Calculated properties

We ran the Bethe-Salpeter equation (on r²SCAN's bands, from G0W0's gap) on Na$_2$Ge$_3$O$_7$ [#36] (gap: G0W0) and found that its calculated E$_{opt}$ (lowest bright exciton, QP gap from G0W0) is 5.59 eV. When Ba$_2$AgO$_3$(OH) [#8] is calculated with r²SCAN, the magnetic moment is 0.0 μB/atom. When RbAgLa$_2$Te$_4$ [#63] (temperature: 300) is calculated with Boltzmann equation in PET-MAD, on a structure that the potential relaxed and DFT didn't, the mean lattice thermal conductivity κ$_L$ at room temperature (BTE, machine learning potential) is 0.74 W m-1 K-1, the highest principal lattice thermal conductivity at room temperature from the Peierls–Boltzmann equation with a machine-learned force field is 1.03 W m-1 K-1, the MLIP-BTE phonon thermal conductivity at room temperature, minimised over all directions is 0.59 W m-1 K-1, the κ$_{ph}$ anisotropy ratio (max/min, 300 K, MLFF + BTE) is 1.75, the MLIP-BTE average κ$_{lat}$ at room temperature with no isotope scattering is 0.75 W m-1 K-1 and the mode-averaged relative phonon linewidth ⟨Γ/ω⟩ (MLFF + BTE, 300 K) is 3.1 %. When K2PbH2S3 [C2] is calculated with r²SCAN, the average volume per atom is 25 Å³ per atom. We ran r²SCAN+rVV10 on InSCl [#160] and found that its calculated Kane energy at the minimum direct band gap is 4.26 eV and its calculated offset of the absorption edge above E$_g$ is 0.15 eV. When Na$_2$Te$_2$ [#55] is calculated with r²SCAN+rVV10, the calculated Kane energy at the minimum direct band gap is 0.00 eV. When K$_4$Nb$_3$SbO$_{12}$ [#166] (no spin) is calculated with r²SCAN, the calculated band gap E$_g$ is 2.5 eV. When RbSrPSe$_2$S$_2$ [#62] is calculated with r²SCAN+rVV10, the shear modulus is 11.9 GPa and the E is 30.8 GPa. We ran r²SCAN, averaged at 300 K on NaCdAs [Pca21] and found that its average hole effective mass is 0.56 m₀. When Rb$_2$AtI$_6$Br [#1] is calculated with r²SCAN+rVV10, the E$_f$ is -0.7 eV atom⁻¹. We ran r²SCAN on TcPoS [F-43m] and found that its E$_f$ is -0.5 eV atom⁻¹. When RhZn$_2$ [#63] is calculated with GGA-PBEsol, the calculated band gap E$_g$ is 0.0 eV. When K$_{34}$Cd$_5$SiO$_{24}$ [#157] is calculated with r²SCAN with independent particles and HSE06's gap, where absorption reaches 1 per μm (remark: by direct transitions alone, 0.02 eV above the indirect gap), the photon energy at which the absorption coefficient reaches 1 μm⁻¹ is 2.88 eV. We ran r²SCAN+D4, averaged at 300 K on NbSCl [#160] and found that its average hole effective mass is 0.99 m₀. When LaAg(CO$_3$)$_2$ [#146] is calculated with PBEsol, quasi-harmonic to first order, the mean linear thermal expansivity at room temperature calculated with the PBEsol functional is 22.9 ppm/K and the average Grüneisen parameter at room temperature (PBEsol) is 1.29. We ran r²SCAN on Li$_2$ZnSe$_2$ [#160] and found that its E$_f$ is -1.2 eV atom⁻¹. When BiRhTe [#156] is calculated with r²SCAN+rVV10, the E$_f$ is -0.2 eV atom⁻¹. When alpha-NaOH is calculated with HSE06+D3, the E$_f$ is -1.4 eV atom⁻¹. Measurements on NaOH (Cmcm) find a formation enthalpy of -425.8 kJ/mol (298 K). When LiSbSe$_2$ [#8] is calculated with r²SCAN, the density is 4.87 g/cm³, the E$_{compound}$ − E$_{competing}$ phases is 9 meV per atom and the cohesive energy is 3.00 eV atom⁻¹. We ran r²SCAN on WP [#194] and found that its magnetic moment is 0.0 μB/atom. We ran HSE on KSnBr$_2$F [#44] and found that its calculated band gap E$_g$ is 4.0 eV. We ran r²SCAN+rVV10 on SrAuSeF [#67] and found that its pressure derivative of the average refractive index (dn/dP) is 17.99 10⁻³ per GPa, its largest stress-optical coefficient is 51.33 per TPa, its maximum acousto-optic figure of merit M$_2$ for longitudinal waves is 150.15 10⁻¹⁵ s³/kg and its maximum Brillouin figure of merit n⁷p²/(ρv) is 1838 10⁻⁹ m² s/kg. We ran an optimally tuned hybrid with spin-orbit coupling on Li$_3$AgCr$_2$O$_8$ [#81] and found that its calculated band gap E$_g$ is 4.8 eV. When ScRh2Al [Fm-3m] is calculated with phonons alone in PBEsol, at 300 K, the electron mean free path λ (300 K) is 55.0 nm.